Computed values

CeHg (space group Pm-3m), (110) surface, 8.0 Å film; r2SCAN+SOC; WF: 3.24 eV
orthorhombic Pd6Cu5Ge (space group Cmmm), (010) slab, 12.6 Å film; BEEF-vdW; WF: 4.96 eV
tetragonal Pt4Zn3Ga (space group I4/mmm), (100) slab, 6.0 Å film; HISS; WF: 4.68 eV
orthorhombic Ba2Sr3Pd (space group Immm), (100) slab, 6.6 Å film; DFT (PBEsol); WF: 2.58 eV
CrRu2 (space group C2/m), (001) surface, 6.0 Å film; DFT-LDA; WF: 4.99 eV
MnRh2Sb (space group I4/mmm), (100) surface, 8.2 Å film; DFT (PBEsol); WF: 4.51 eV
SrAu4ZnIn, (100) film, about 7 Å thick, with Pt for the outermost Au; GAM; WF: 3.59 eV
Hf3Al2, (100) film, about 11 Å thick, with In for the outermost Al; DFT (PBEsol); WF: 3.93 eV